Calculated properties

crystal	system	functional	shortest bond length from Sn to the ligand's ring N [Å]	longest bond length from Sn to the ligand's ring N [Å]	bond length from Sn to hydroxide [Å]
aqueous [Sn(CH2N5)(CH3N5)(OH)]	distorted trigonal pyramidal, singlet, ligand bound by 2 ring N, protonated at ring N; ligand, in any protonation state: 5-aminotetrazolate	B3LYP-D4/C-PCM with no outer waters	2.252	2.340	2.103